Calculations on C1 N4 Ti2 [#164] with r2SCAN yield an elastic tensor component C13 of 133.8 GPa, an elastic tensor component C33 of 390.0 GPa, an elastic tensor component C44 of 12.07 GPa, a polycrystalline Poisson's ratio ν (Hill average) of 0.427, a longitudinal sound velocity v_l (polycrystalline) of 7.811 km/s and a shear sound speed (polycrystalline) of 2.784 km/s.
Calculations on Ca5 La4 Mg1 [#10] with HSE06 yield an E_form of 0.02 eV per atom.
Calculations on Ag2 Cu1 Fe1 [#123] with PET-OMat-S (machine-learned potential) yield an isotropic shear modulus μ (Hill approximation) of 37.04 GPa, a Young's modulus E in the Hill approximation of 100.0 GPa, an elastic tensor component C11 of 183.1 GPa, an elastic tensor component C12 of 65.58 GPa, an elastic tensor component C13 of 92.82 GPa and an elastic tensor component C33 of 136.8 GPa.
Calculations on As1 Ga4 N1 P2 [#8] (-1.2% biaxial strain parallel to (001)) with GFN1-xTB (tight binding) yield an average volume per atom of 20.0 Å³ per atom.
Calculations on Hf1 Sn1 Ti2 [#63] with LDA yield a density of states within about 0.2 eV of the Fermi energy of 0.789 states/eV per atom.
Calculations on Ga1 Nb5 [#10] (+1.5% [100] uniaxial strain, lateral dimensions fixed) with r2SCAN yield a density of states within about 0.2 eV of the Fermi energy of 0.843 states/eV per atom.
With PET-OMat-S (machine-learned potential), we obtain for Ni6 Sb1 Ta1 [#65] (in the unit cell of Ni6BiSb) a lowest q = 0 optical phonon frequency ν_opt (minus sign if imaginary) of 77.55 cm^-1.
With SCAN, we obtain for Cl5 I1 In4 Na2 [#12] (remark: doubtful: it includes the strain energy of another functional's geometry) a ΔH_mix relative to NaIn2I3 (Immm) and NaIn2Cl3 (Immm) of 5.321 meV per atom.
With HISS, we obtain for Li4CuNBr2 [Immm] a theoretical bandgap energy of 2.87 eV.
With DD-r2SCANH, we obtain for Cd1 O2 Sr2 Te2 Zn1 [#8] a theoretical min. direct gap of 3.074 eV.
With optB88-vdW, we obtain for Ag1 As1 Ba1 [#187] a density of states within about 0.2 eV of the Fermi energy of 0.025 states/eV per atom, an isotropic shear modulus μ (Hill approximation) of 30.19 GPa, a Young's modulus E in the Hill approximation of 75.90 GPa, an elastic tensor component C11 of 111.6 GPa, an elastic tensor component C12 of 43.33 GPa and an elastic tensor component C13 of 21.26 GPa.
Calculations on Ag1 Cu6 Ir1 [#123] with r2SCAN yield an average volume per atom of 12.6 Å³ per atom.
Calculations on NbS [P-6m2] with RPA@r2SCAN yield an E_form of -1.12 eV per atom.
With PBEsol, we obtain for NaScS2 [R3m] a B_0 of 55 GPa.
With HSE06+BSE, we obtain for Ba2 O4 Si1 [#139] a n_BSE(589 nm) of 2.120. Experiment gives Ba2 O4 Si1 (Pnma) a refractive index of 1.81 (at 589 nm, least principal value).
Calculations on Ca6MgCd3In2 [I4mm] with LAK (remark: doubtful: it includes the strain energy of another functional's geometry) yield an E_form of -0.37 eV per atom.
Calculations on C1 Nb1 V1 [#122] with PBEsol (remark: without LO-TO splitting) yield a highest Γ-point phonon frequency of 713 cm^-1.
Calculations on B2 Co1 N2 Ni1 Y2 [#115] with vdW-DF-cx yield a density of states within about 0.2 eV of the Fermi energy of 0.352 states/eV per atom.
Calculations on S5 Se1 Zr3 [#8] with HSE06+D3(BJ) yield an average volume per atom of 21.8 Å³ per atom.
Calculations on Pd5 Zr1 [#65] with LDA yield a density of states within about 0.2 eV of the Fermi energy of 0.449 states/eV per atom.
Calculations on N2 Se1 Zr2 [#194] (at p = 8 GPa) with HISS yield a lowest q = 0 optical phonon frequency ν_opt (minus sign if imaginary) of 83.57 cm^-1.
Calculations on alpha-GeTe [R3m] (+1% uniaxial strain along [11-20]) with PBEsol yield an E_strain of 0.627 meV per atom and a uniaxial stress (+ tensile, − compressive) of 0.766 GPa.
With HSE06, we obtain for VMnAl2 [F-43m] an average volume per atom of 12.5 Å³ per atom.
Calculations on Al1 In2 P3 [#164] (-3% biaxial strain parallel to (0001)) with r2SCAN yield an a-axis length of 3.669 Å, a lattice constant c of 9.533 Å, a D_calc of 5.224 g/cm^3, a mean NN distance of 2.613 Å, a minimum distance from Al to its nearest neighbors of 2.534 Å and a first-shell Al bond distance (max.) of 2.534 Å.